Calculated properties

PtSbSe in P212121
functional: r2SCAN
magnetization M: 0.00 μB/atom

HLiPd in I4_1md
functional: PBEsol
magnetization M: 0.00 μB/atom

YTh3C4 in Pm-3m
functional: r2SCAN
magnetization M: 0.00 μB/atom

Ca4Cl5Sb in C2/m
functional: r²SCAN+rVV10
magnetization M: 0.00 μB/atom

Li2Zr(CN2)3 in R-3c
functional: r2SCAN
magnetization M: 0.00 μB/atom

BBeTa in Pnma
functional: r2SCAN
magnetization M: 0.00 μB/atom

CuGaMg in Imma
functional: r2SCAN
magnetization M: 0.00 μB/atom

HHf in P4_2/mmc
functional: PBEsol
magnetization M: 0.00 μB/atom

FN2SiTi in R3m
functional: r²SCAN+rVV10
remark: the magnetic order is undecided
magnetization M: 0.15 μB/atom

KAsH2 in Cm
functional: r2SCAN
magnetization M: 0.00 μB/atom

NiSe5Ta2 in C2/c
functional: r²SCAN+rVV10
magnetization M: 0.00 μB/atom

HfTcBeB in Amm2
functional: r2SCAN
magnetization M: 0.00 μB/atom

CaCuN in P4/mmm
functional: r2SCAN
magnetization M: 0.00 μB/atom

ClCsO3 in R3m
functional: r2SCAN
magnetization M: 0.00 μB/atom

DyTl4 in Cmmm
functional: r2SCAN
remark: 4f moments left out
magnetization M: 0.00 μB/atom

AgBCl4 in I-4
functional: PBEsol
magnetization M: 0.00 μB/atom

NbS6Ta in P-1
functional: r²SCAN+rVV10
magnetization M: 0.00 μB/atom

I4OTaTl in C2/m
functional: r²SCAN+rVV10
magnetization M: 0.00 μB/atom

B2Co2LaNi in Cmmm
functional: r2SCAN
magnetization M: 0.00 μB/atom

SeTl2 in I422
functional: r²SCAN+rVV10
magnetization M: 0.00 μB/atom

Bi5HfSr3 in P6_3/mcm
functional: r²SCAN+rVV10
magnetization M: 0.00 μB/atom

Pd2PoSn in P-6m2
functional: r2SCAN
magnetization M: 0.00 μB/atom

Li2O13Si6 in Aem2
functional: r²SCAN+rVV10
magnetization M: 0.00 μB/atom

BrCl3Pb2 in Pmc2_1
functional: r²SCAN+rVV10
magnetization M: 0.00 μB/atom